Calculated properties

Formula  Symmetry  System  Functional  Remark  Result
cyclo[CCH2CH2CH(O)CHCH2CH2CH]* → cyclo[CCH(O)CH2CH2CCHCH2CH2]* + H* on Rh(111)  -  -  optB88-vdW//rev-vdW-DF2  the same calculation in rev-vdW-DF2 missed its lab check  activation barrier from the adsorbed reactant 0.23 eV
gas-phase dissociative ionization e⁻ + Mo(CO)4(NMe3) → Mo(CO)3(NMe3) + CO⁺ + 2 e⁻  -  -  PBE0-D3(BJ)//ωB97X-D3(BJ)  not checked against measurements  thermochemical threshold energy at 0 K 15.61 eV
methylated amorphous SiO2 (a model of SiOCH), with 2.8 Si-CH3 and 1.4 OH per nm²  -  reaction Ru(tmm)(CO)3 → Ru(tmm)(CO)2* + CO (Ru(tmm)(CO)3 = tricarbonyl(trimethylenemethane)ruthenium) at a full inhibitor layer of butyl(dimethylamino)dimethylsilane (bound by SiMe2(nBu)(NMe2) + H* → SiC6H15* + C2H7N; 0.7 per nm²), 1.45 nm² cell, gas at 10 Pa  transition-state theory on rev-vdW-DF2//r2SCAN+rVV10  not checked against measurements; from a constrained structure, not a true saddle; one patch of a glass that a learned potential made; the slab may have a lower form; with estimated vibrations  Arrhenius activation energy of the reaction from the adsorbed state (250 °C) 1.94 eV; log10 of the rate constant of the reaction from the adsorbed state in s⁻¹ (250 °C) -5.6; log10 of the reverse rate constant in s⁻¹ (250 °C) 12.9; log10 of the reaction probability per collision (250 °C) -19.6
H-covered Si(001)-(2×1) having one As atom as the nearest non-bonded neighbour of the reaction site among equivalent top-layer sites  -  reaction H* + H* → H2(g) (recombinative desorption) at neighbouring atoms of two dimers in one row (Si-H and Si-H), As with no H attached, in-plane cell area 2.36 nm2  RPBE//r2SCAN+rVV10  r2SCAN+rVV10 missed its lab check on barriers  activation barrier 2.13 eV; reverse barrier (from the adsorbed products) 0.02 eV; overall barrier (largest rise from any state to a later one, desorption included) 2.13 eV
bcc Ta  -  Si(Ta)  r2SCAN  the same calculation in PBEsol missed its lab check  isotropic principal value of the elastic dipole (positive if it expands the crystal) -6.2 eV
gaseous StBu  -  name: tert-butanethiyl radical  B2GP-PLYP-D3(BJ)//ωB97X-D3(BJ)  not checked against measurements  vertical ionization energy 8.74 eV; adiabatic ionization energy (the cation is rearranged) 6.35 eV; vertical electron affinity 1.89 eV; anion vertical detachment energy 2.00 eV
amorphous In-Ga-Zn oxide (In:Ga:Zn = 2:1:1)  -  In atom (bonded to 5 O; 2.99 Å from the defect) at interstitial H (charge -1; as a hydroxyl; nearest metals Zn at 2.4 Å, Zn at 2.5 Å, In at 2.6 Å, In at 2.8 Å and In at 3.0 Å)  r2SCAN  such values missed their lab check, which had only other elements; a learned potential made the glass; metals trap two of the electrons, and in HSE06 such forms are almost never as stable as charge +1  quadrupole coupling C_Q of ¹¹⁵In -119 MHz; field-gradient asymmetry η 0.54
clean ruthenium (0001) surface  -  reaction AlCl3 → AlCl2* + Cl* at a full inhibitor layer of aniline (bound by aniline → C6H6N* + ½ H2; 1.9 per nm²), A = 1.57 nm² per cell  rev-vdW-DF2//r2SCAN+rVV10  not checked against measurements  reaction energy (from the separated reactants to the adsorbed products) -3.38 eV
lutetium-doped wurtzite GaN (16.7% of cation sites)  -  (0001) film, -3% biaxial strain, one Ga40Lu8N48 SQS  LDA  not checked against measurements  static permittivity perpendicular to c (at fixed strain) 9.80; static permittivity along c (at fixed strain) 11.12
InP  F-43m  in biaxial tension in (111), equal strains in the plane, free along its normal  r2SCAN  -  strain normal to the plane (at 0.8% biaxial strain) -0.5 %; strain normal to the plane (at 2% biaxial strain) -1.1 %; strain normal to the plane (at 4% biaxial strain) -2.2 %; strain normal to the plane (at 6% biaxial strain) -3.1 %; strain normal to the plane (at 8% biaxial strain) -4.0 %; strain normal to the plane (at 10% biaxial strain) -4.8 %
amorphous InGaZnO4 (cooled at 270 K/ps)  -  In atom (neighbours O at 2.06, 2.11, 2.11, 2.17 and 2.20 Å; H at 2.06 Å; nearest metal Zn at 3.17 Å; 2.06 Å from the defect) at interstitial H (charge 0; as H on metal; nearest metals Zn at 1.7 Å, In at 2.1 Å, Ga at 2.7 Å, Zn at 2.8 Å and Ga at 3.0 Å)  HSE06 on r2SCAN geometries  a learned potential made the glass; the structure isn't a minimum in HSE06; this method's Ga and In couplings were 30 to 70% too small in two measured radicals; the isotropic part lacks core polarization; this form is never the stable one in HSE06  isotropic ¹¹⁵In hyperfine coupling -300 MHz; principal ¹¹⁵In hyperfine value (smallest in size) -270 MHz; principal ¹¹⁵In hyperfine value (middle in size) -311 MHz; principal ¹¹⁵In hyperfine value (largest in size) -318 MHz
perovskite-structured BaTiO3  -  (001) film clamped to the lattice of SrVO3, space group P4mm, pseudocubic axes a ≤ b, single domain at 0 K and fixed strain  LDA  the same calculation in r2SCAN+rVV10 missed its lab check; the cell is polar, so this may be a frozen ferroelectric's response  mean static permittivity 35.3; static permittivity normal to the film 18.2; static permittivity along a 43.9; static permittivity along b 43.9; static permittivity along c 18.2
hydroxylated (-111) surface of monoclinic HfO2 with 2.3 terminal and 2.3 bridging OH groups per nm²  -  surface Hf atom (bonded to 7 O; 1.8 Å below the adsorbate-free surface's top heavy atom) beside reacted SiMe3(OMe) (split into C3H9Si (on O) and CH3O (on Hf)), θ = 0.76 nm⁻²  PBEsol ΔSCF on r2SCAN+rVV10 geometries  its lab check passed, but had no case like this; its calibration, in a metal, may not carry over; other products may be lower; less sure for a transition metal in a compound  core-level Hf 4f7/2 binding energy (from the vacuum level of the adsorbate-free surface, calibrated to one measured line) 21.13 eV
Zr on a Ni site at the Σ9 (221)[1-10] symmetric tilt grain boundary of CsCl-structured NiAl  -  solute at its minimum-energy site, area per solute 0.74 nm²  r2SCAN  a lower, rearranged form isn't counted  shortest Zr-Ni distance from the solute 2.56 Å; shortest Zr-Al distance from the solute 2.66 Å; Bader charge of the Zr solute 1.00 e; Voronoi volume of the Zr solute 14.1 Å³
V_O in an o-phase Hf0.5Zr0.5O2 MIM capacitor (TiN(111) electrodes, 5.6 added O per nm²)  -  o-Hf0.5Zr0.5O2, interface 2, distance to outer electrode plane 6.2 Å, first shell 2 Hf + 1 Zr, 6.3×10¹³/cm²  LAK  one site in one model; not checked against measurements  formation energy at the electrode's Fermi level (against O2 molecules) 6.53 eV; scavenging energy to move this site's O into the electrode (negative if favourable) (between the electrode's inner atoms) 8.00 eV; scavenging energy to move this site's O into the electrode (negative if favourable) (in a vacancy of N that the electrode already has) 1.69 eV; energy to move this site's O to the nearer interface (negative if favourable) 2.80 eV
aqueous-phase reaction of OH⁻ with SiF3-Si(SiH3)3 (Si cluster model) that breaks the Si-Si bond  -  extra explicit waters: 3, etchant: 1 M, mechanism: associative  LC-ωPBE-D3(BJ)/SMD//B3LYP-D4  this method missed its lab check  Gibbs energy barrier at 25 °C (largest rise from the reactants or any minimum reached first) 57.9 kJ/mol; log10 of the Eyring rate per bond in s⁻¹ (25 °C, 1 mol/L of etchant) 2.6
C interstitial at SiO2/4H-SiC interfaces on the two polar faces  -  0.6 Å into the amorphous SiO2 from interface 2, the C face, (000-1), of 4H-SiC against SiO2, bonded to 1 C + 2 O at charge +2, bonded to 1 C + 1 H + 1 O + 1 Si at charge -2, Fermi level at the VBM of 4H-SiC, against graphite  HSE06  one site in one model; includes a wider rearrangement of the stack; the defect moves or rebonds away from this site; not checked against measurements  formation energy (charge -2) 9.16 eV
bixbyite In2O3  No. 206  H(i)-Zn(In) complex, charge +1, spin 1/2, on the In site with 6 O at a mean 2.19 Å, about C1 symmetry, nucleus: In with 6 O at 2.15 to 2.26 Å, 2.26 Å from the atom with the most spin  HSE06  the isotropic part lacks core polarization  principal ¹¹⁵In hyperfine value (smallest in size) -56.0 MHz; principal ¹¹⁵In hyperfine value (middle in size) -58.0 MHz; principal ¹¹⁵In hyperfine value (largest in size) -62.7 MHz
2H-MoSe2  No. 194  La(Mo), each chemical potential set to the energy per atom of the pure element  HSE06  not converged with the cell's size; a hybrid suits this metal reservoir poorly; not checked against measurements  formation energy with Fermi level at valence band top (charge 0) 1.33 eV
the aqueous oxidation of the Ge-Si bond of Ge(OSiH3)3-SiH3 (a cluster model of SiGe under its native oxide) by HO2⁻  -  3 further explicit waters, etchant at 1 mol/L, multistep oxidation  ωB97M-V/SMD//B3LYP-D4  this method missed its lab check; the change with temperature is unreliable; another path, with a much lower barrier, may be taken instead; ωB97M-V's barriers for Ge and SiGe are far above those from measured etch rates  Gibbs energy barrier at 80 °C (largest rise from the reactants or any minimum reached first) 51.5 kJ/mol; log10 of the Eyring rate per bond in s⁻¹ (80 °C, 1 mol/L of etchant) 5.2
gas-phase bond fission of AlHI yielding AlI + H  -  -  PBE0-D3(BJ)//ωB97X-D3(BJ)  not checked against measurements  bond dissociation energy at 0 K 1.60 eV
adsorbate-free Cu(111)  -  Al atom (in C3H11AlN; bonded to 2 H and N, and to 3 Cu of the surface) of reacted AlH3(NMe3) (split into C3H11AlN (on Cu) and H (on Cu)), θ = 1.14 nm⁻²  PBEsol ΔSCF on r2SCAN+rVV10 geometries  its lab check passed, but had no case like this; its calibration, in a metal, may not carry over; other products may be lower  core-level Al 2p3/2 binding energy (from the Fermi level, calibrated to one measured line) 72.94 eV
amorphous Si3N4 surface with 4.3 NH2 nm⁻² and 4.3 NH nm⁻²  -  full inhibitor layer of pivalic acid (bound by tBuCOOH + NH2* → C5H9O2* + NH3), 1.16 nm² supercell, coverage of 3.4 molecules/nm²  r2SCAN+rVV10  one patch of a glass that a learned potential made; the slab has a lower form  highest occupied level of the slab (relative to vacuum) -5.04 eV; lowest unoccupied level of the slab (relative to vacuum) -1.04 eV
rutile-type TiO2 with 2 Sc and 1 Mo substituted on the Ti sublattice per 8-formula-unit cell  -  Imm2 symmetry, lowest in energy of the configurations tested, relaxed at zero stress, axes as in ideal rutile (a ≤ b)  r2SCAN+rVV10  not checked against measurements; undoped rutile TiO2 comes out much too soft; includes local shifts around the defects  mean polar displacement of Ti along a 0.042 Å; mean polar displacement of Ti along b 0.042 Å; mean polar displacement of Ti along c 0.000 Å